First-principles data

Within DFT-r2SCAN, trigonal Al3 Pd2 (P3̄m1) (Ni2Al3-type (D5₁₃), relaxed shear on (101̄1) along [1̄21̄0]) (remark: the indices depend on the axes' setting, which may be turned 180° about c from the usual one) is found to have a modulus of rigidity at low strain of 79 GPa.

gaseous Cu(OAc) (name: (acetato)copper) was studied in G0W0@ωB97X-D3(BJ)//ωB97X-D3(BJ) (remark: not checked against measurements), where its negative of the energy of occupied level 13 relative to vacuum, counted from the highest, degenerate levels grouped equals 23.6 eV, its negative of the energy of occupied level 14 relative to vacuum, counted from the highest, degenerate levels grouped equals 29.4 eV and its negative of the energy of occupied level 15 relative to vacuum, counted from the highest, degenerate levels grouped equals 32.4 eV.